First-principles data

Task: estimate the optB88-vdW//r2SCAN+rVV10 result for the reaction Hf(MeCp)2Me(OMe) → C14H19HfO* + H* (by C-H scission; Hf(MeCp)2Me(OMe) = methoxo(methyl)bis(methylcyclopentadienyl)hafnium) at a full inhibitor layer of (dimethylamino)trimethylsilane (bound by SiMe3(NMe2) → SiC5H14N* + ½ H2; 2.0 per nm²) on W(110) (clean surface) (slab cell with a surface area of 1.48 nm²) (remark: not checked against measurements; the inhibitors move aside, over an unknown barrier).
Answer: reaction energy (from the separated reactants to the adsorbed products) -0.41 eV